First-principles data

We ran detailed balance with unit sticking on optB88-vdW//rev-vdW-DF2 on AlF3 adsorbed on the Rh(111) surface (remark: the same calculation in rev-vdW-DF2 missed its lab check on binding energies) and found that its log10 of the desorption rate constant in s⁻¹ (200 °C) is 2.6, its log10 of the desorption rate constant in s⁻¹ (300 °C) is 4.9 and its log10 of the desorption rate constant in s⁻¹ (400 °C) is 6.4.

When AlH3 adsorbed on the Cu(111) surface is calculated with detailed balance with unit sticking on optB88-vdW//rev-vdW-DF2 (remark: the same calculation in rev-vdW-DF2 missed its lab check on binding energies; some starts fell apart, so it may be short-lived), the log10 of the desorption rate constant in s⁻¹ (200 °C) is -1.0, the log10 of the desorption rate constant in s⁻¹ (300 °C) is 1.9 and the log10 of the desorption rate constant in s⁻¹ (400 °C) is 4.0.

When WO2Cl/t-WSi2(112) (Si-terminated) is calculated with detailed balance with unit sticking on r2SCAN+rVV10//rev-vdW-DF2 (remark: the same calculation in rev-vdW-DF2 missed its lab check on binding energies), the log10 of the desorption rate constant in s⁻¹ (200 °C) is -36.0, the log10 of the desorption rate constant in s⁻¹ (300 °C) is -26.5 and the log10 of the desorption rate constant in s⁻¹ (400 °C) is -19.8.

When SiH3F adsorbed on δ-Ni2Si(100) (b < a < c setting) with Ni termination is calculated with detailed balance with unit sticking on rev-vdW-DF2 (remark: this method missed its lab check on binding energies), the log10 of the desorption rate constant in s⁻¹ (200 °C) is -2.4, the log10 of the desorption rate constant in s⁻¹ (300 °C) is 0.8 and the log10 of the desorption rate constant in s⁻¹ (400 °C) is 3.1.

We ran detailed balance with unit sticking on rev-vdW-DF2 on CH3C(CH2)NH2 adsorbed on Ni/Si-terminated NiSi(111) (remark: this method missed its lab check on binding energies) and found that its log10 of the desorption rate constant in s⁻¹ (200 °C) is -4.5, its log10 of the desorption rate constant in s⁻¹ (300 °C) is -0.4 and its log10 of the desorption rate constant in s⁻¹ (400 °C) is 2.5.

We ran detailed balance with unit sticking on rev-vdW-DF2 on HN(CH3)2 adsorbed on Ni(111) (remark: this method missed its lab check on binding energies) and found that its log10 of the desorption rate constant in s⁻¹ (200 °C) is 5.3, its log10 of the desorption rate constant in s⁻¹ (300 °C) is 7.3 and its log10 of the desorption rate constant in s⁻¹ (400 °C) is 8.6.

When CH3CH(CH3)OH adsorbed on Ir(111) is calculated with detailed balance with unit sticking on optB88-vdW//rev-vdW-DF2 (remark: the same calculation in rev-vdW-DF2 missed its lab check on binding energies), the log10 of the desorption rate constant in s⁻¹ (200 °C) is 7.6, the log10 of the desorption rate constant in s⁻¹ (300 °C) is 9.1 and the log10 of the desorption rate constant in s⁻¹ (400 °C) is 10.2.

We ran detailed balance with unit sticking on r2SCAN+rVV10//rev-vdW-DF2 on CH3CHNCH3 on Al/Rh-terminated RhAl(110) (remark: the same calculation in rev-vdW-DF2 missed its lab check on binding energies) and found that its log10 of the desorption rate constant in s⁻¹ (200 °C) is 5.3, its log10 of the desorption rate constant in s⁻¹ (300 °C) is 7.6 and its log10 of the desorption rate constant in s⁻¹ (400 °C) is 9.1.

When CoCl2 adsorbed on Al/Co-terminated CoAl(110) is calculated with detailed balance with unit sticking on RPBE//rev-vdW-DF2 (remark: the same calculation in rev-vdW-DF2 missed its lab check on binding energies), the log10 of the desorption rate constant in s⁻¹ (200 °C) is -0.7, the log10 of the desorption rate constant in s⁻¹ (300 °C) is 2.4 and the log10 of the desorption rate constant in s⁻¹ (400 °C) is 4.5.

When TaBr5/TaSi2(10-12) (Si-terminated) is calculated with detailed balance with unit sticking on r2SCAN+rVV10//rev-vdW-DF2 (remark: the same calculation in rev-vdW-DF2 missed its lab check on binding energies; some starts fell apart, so it may be short-lived), the log10 of the desorption rate constant in s⁻¹ (200 °C) is -4.6, the log10 of the desorption rate constant in s⁻¹ (300 °C) is -0.7 and the log10 of the desorption rate constant in s⁻¹ (400 °C) is 2.0.

When SiF3CH3/t-MoSi2(112) (Si-terminated) is calculated with detailed balance with unit sticking on optB88-vdW//rev-vdW-DF2 (remark: the same calculation in rev-vdW-DF2 missed its lab check on binding energies), the log10 of the desorption rate constant in s⁻¹ (200 °C) is 12.0, the log10 of the desorption rate constant in s⁻¹ (300 °C) is 12.5 and the log10 of the desorption rate constant in s⁻¹ (400 °C) is 12.8.

When NbI3 adsorbed on Si-terminated NbSi2(10-12) is calculated with detailed balance with unit sticking on rev-vdW-DF2 (remark: this method missed its lab check on binding energies; the surface itself rearranges), the log10 of the desorption rate constant in s⁻¹ (200 °C) is -34.5, the log10 of the desorption rate constant in s⁻¹ (300 °C) is -25.2 and the log10 of the desorption rate constant in s⁻¹ (400 °C) is -18.7.

When CH2NH adsorbed on Al-terminated γ-TiAl(110) is calculated with detailed balance with unit sticking on optB88-vdW//rev-vdW-DF2 (remark: the same calculation in rev-vdW-DF2 missed its lab check on binding energies), the log10 of the desorption rate constant in s⁻¹ (200 °C) is 1.3, the log10 of the desorption rate constant in s⁻¹ (300 °C) is 4.2 and the log10 of the desorption rate constant in s⁻¹ (400 °C) is 6.2.

When AlF3 adsorbed on the Ru(0001) surface is calculated with detailed balance with unit sticking on rev-vdW-DF2 (remark: this method missed its lab check on binding energies), the log10 of the desorption rate constant in s⁻¹ (200 °C) is 0.6, the log10 of the desorption rate constant in s⁻¹ (300 °C) is 3.3 and the log10 of the desorption rate constant in s⁻¹ (400 °C) is 5.1.

We ran detailed balance with unit sticking on optB88-vdW//rev-vdW-DF2 on CH2CO adsorbed on the Mo(110) surface (remark: the same calculation in rev-vdW-DF2 missed its lab check on binding energies) and found that its log10 of the desorption rate constant in s⁻¹ (200 °C) is -11.2, its log10 of the desorption rate constant in s⁻¹ (300 °C) is -6.2 and its log10 of the desorption rate constant in s⁻¹ (400 °C) is -2.6.

When RhI3 adsorption on Si-terminated MnP-type RhSi(011), axes ordered b < a < c is calculated with detailed balance with unit sticking on optB88-vdW//rev-vdW-DF2 (remark: the same calculation in rev-vdW-DF2 missed its lab check on binding energies), the log10 of the desorption rate constant in s⁻¹ (200 °C) is -34.7, the log10 of the desorption rate constant in s⁻¹ (300 °C) is -25.5 and the log10 of the desorption rate constant in s⁻¹ (400 °C) is -19.1.

When Ru(tmm)(CO)3 adsorbed on Al-terminated RuAl(100) (tmm: trimethylenemethane) is calculated with detailed balance with unit sticking on r2SCAN+rVV10//rev-vdW-DF2 (remark: the same calculation in rev-vdW-DF2 missed its lab check on binding energies), the log10 of the desorption rate constant in s⁻¹ (200 °C) is 1.8, the log10 of the desorption rate constant in s⁻¹ (300 °C) is 4.6 and the log10 of the desorption rate constant in s⁻¹ (400 °C) is 6.5.

We ran detailed balance with unit sticking on RPBE//rev-vdW-DF2 on cyclo[CH2CH2CH2CH2CH2CH2CHCH] on Si-terminated PtSi(011) (axes b < a < c) (remark: the same calculation in rev-vdW-DF2 missed its lab check on binding energies) and found that its log10 of the desorption rate constant in s⁻¹ (200 °C) is 9.4, its log10 of the desorption rate constant in s⁻¹ (300 °C) is 11.0 and its log10 of the desorption rate constant in s⁻¹ (400 °C) is 12.1.

When HF/Mo3Si(110) (Si-terminated) is calculated with detailed balance with unit sticking on r2SCAN+rVV10//rev-vdW-DF2 (remark: the same calculation in rev-vdW-DF2 missed its lab check on binding energies), the log10 of the desorption rate constant in s⁻¹ (200 °C) is 11.1, the log10 of the desorption rate constant in s⁻¹ (300 °C) is 11.5 and the log10 of the desorption rate constant in s⁻¹ (400 °C) is 11.8.

When CH2NH adsorbed on Si-terminated TiSi(210) (axes b < c < a) is calculated with detailed balance with unit sticking on r2SCAN+rVV10//rev-vdW-DF2 (remark: the same calculation in rev-vdW-DF2 missed its lab check on binding energies), the log10 of the desorption rate constant in s⁻¹ (200 °C) is -0.2, the log10 of the desorption rate constant in s⁻¹ (300 °C) is 2.9 and the log10 of the desorption rate constant in s⁻¹ (400 °C) is 5.1.

When adsorbed N(CH3)3 on Al-terminated θ-CuAl2(001) is calculated with detailed balance with unit sticking on r2SCAN+rVV10//rev-vdW-DF2 (remark: the same calculation in rev-vdW-DF2 missed its lab check on binding energies), the log10 of the desorption rate constant in s⁻¹ (200 °C) is 6.4, the log10 of the desorption rate constant in s⁻¹ (300 °C) is 8.1 and the log10 of the desorption rate constant in s⁻¹ (400 °C) is 9.3.

We ran detailed balance with unit sticking on optB88-vdW//rev-vdW-DF2 on the adsorbed (CH3)3CNH2 species on the N-terminated (10-11) facet of ε-phase TaN (remark: the same calculation in rev-vdW-DF2 missed its lab check on binding energies) and found that its log10 of the desorption rate constant in s⁻¹ (200 °C) is -3.8, its log10 of the desorption rate constant in s⁻¹ (300 °C) is -0.1 and its log10 of the desorption rate constant in s⁻¹ (400 °C) is 2.4.

When Al(Me-amd)Cl2 on the Al/Ni-terminated NiAl(110) surface (Me-amd: N,N'-dimethylacetamidinate) is calculated with detailed balance with unit sticking on r2SCAN+rVV10//rev-vdW-DF2 (remark: the same calculation in rev-vdW-DF2 missed its lab check on binding energies), the log10 of the desorption rate constant in s⁻¹ (200 °C) is 2.7, the log10 of the desorption rate constant in s⁻¹ (300 °C) is 5.6 and the log10 of the desorption rate constant in s⁻¹ (400 °C) is 7.6.

We ran detailed balance with unit sticking on RPBE//rev-vdW-DF2 on Al(C2H5)2Cp adsorbed on Al/Ir-terminated IrAl(110) (remark: the same calculation in rev-vdW-DF2 missed its lab check on binding energies) and found that its log10 of the desorption rate constant in s⁻¹ (200 °C) is 9.5, its log10 of the desorption rate constant in s⁻¹ (300 °C) is 11.5 and its log10 of the desorption rate constant in s⁻¹ (400 °C) is 13.0.